First-principles data

With DD-r2SCANH, we obtain for Cs2GeP2 (Ibam) a calculated widest gap near the Fermi level of 2.438 eV and a calculated gap between filled and empty levels of 2.438 eV.
With optB88-vdW, we obtain for an Y-for-Sr substitution in cubic Ca3SrO4 (Pm-3m, no. 221) (on 1 of 8 sublattice sites) a calculated widest gap near the Fermi level of 3.336 eV and a calculated gap between filled and empty levels of 0.000 eV.
Calculations on tetragonal Sn2HfSiO8 (I-4m2, no. 119) with HSE12 yield a calculated widest gap near the Fermi level of 4.735 eV and a calculated gap between filled and empty levels of 4.735 eV.
Calculations on a Zn-for-Hg substitution (site 2 of 2) in tetragonal Hg3CdTe4 (P-4m2, no. 115) (on 1 of 12 sublattice sites) with PBEsol0 yield a calculated widest gap near the Fermi level of 0.784 eV and a calculated gap between filled and empty levels of 0.784 eV.
With PBEsol+U, we obtain for chalcopyrite silver aluminum selenide (I-42d, no. 122) a calculated widest gap near the Fermi level of 1.123 eV and a calculated gap between filled and empty levels of 1.123 eV. Experiment gives it a band gap of 2.55 eV (chalcopyrite).
Calculations on a Cs-for-Fr substitution in trigonal K2FrF3 (P-3m1, no. 164) (on 1 of 9 sublattice sites) with PBEsol0 yield a calculated widest gap near the Fermi level of 7.899 eV and a calculated gap between filled and empty levels of 7.899 eV.
Calculations on a Pb-for-Na substitution (site 2 of 2) in rhombohedral BiTaNa2O6 (R3, no. 146) (on 1 of 8 sublattice sites) with HSE06 (remark: doubtful) yield a calculated widest gap near the Fermi level of 1.347 eV.
Calculations on a Co-for-Li substitution in layered lithium niobite (on 1 of 8 sublattice sites) with HSE06 yield a calculated widest gap near the Fermi level of 1.886 eV, a calculated gap between filled and empty levels of 1.886 eV, a net spin moment of the cell of 2 μB and a largest spin moment on one atom of 1.926 μB.